Sc$_{2}$InS (#160), (11$\bar{2}$0) surface plane, 7.0 Å slab by DFT-r2SCAN => E$_{surf}$ 1.11 J/m^2
CuFeSb (#129), (100) surface plane, 5.8 Å slab by DFT-PBEsol => E$_{surf}$ 1.33 J/m^2
Ta5W4Pt (P4/mmm), (110) surface, 6.9 Å film by SG4 (remark: doubtful: it includes the strain energy of another functional's geometry) => E$_{surf}$ 3.09 J/m^2
LaRuCo$_{2}$ (#160), (11$\bar{2}$0) surface plane, 6.2 Å slab by r²SCAN+rVV10 (remark: doubtful: it includes the strain energy of another functional's geometry) => E$_{surf}$ 1.85 J/m^2
anti-CdCl2-type Y$_{2}$C, (10$\bar{1}$1) surface plane, 15.2 Å slab by MS-B86bl (remark: doubtful: it includes the strain energy of another functional's geometry) => E$_{surf}$ 1.15 J/m^2
CdZn$_{2}$O$_{3}$ (#119), (100) surface plane, 9.9 Å slab by r²SCAN+D4 => E$_{surf}$ 1.18 J/m^2
Ti$_{4}$GaC$_{2}$S (#187), (11$\bar{2}$0) surface plane, 7.8 Å slab by SOGGA (remark: doubtful: it includes the strain energy of another functional's geometry) => E$_{surf}$ 2.61 J/m^2
Cs$_{2}$CaClI$_{3}$ (#71), (010) surface plane, 6.0 Å slab by r²SCAN+D3(BJ) (remark: doubtful: it includes the strain energy of another functional's geometry) => E$_{surf}$ 0.18 J/m^2
NaP (#19), (001) surface plane, 15.1 Å slab by DFT-HSE06 => E$_{surf}$ 0.30 J/m^2
ZrTiC2 (R-3m), (11-20) surface, 8.0 Å film by r²SCAN+rVV10 (remark: doubtful: it includes the strain energy of another functional's geometry) => E$_{surf}$ 3.75 J/m^2
Nb$_{4}$AlC$_{2}$As (#187), (11$\bar{2}$0) surface plane, 6.4 Å slab by DFT-PBEsol => E$_{surf}$ 2.64 J/m^2
Sr3CaZn2 (P4/mmm), (110) surface, 5.5 Å film by HSE12s (remark: doubtful: it includes the strain energy of another functional's geometry) => E$_{surf}$ 0.44 J/m^2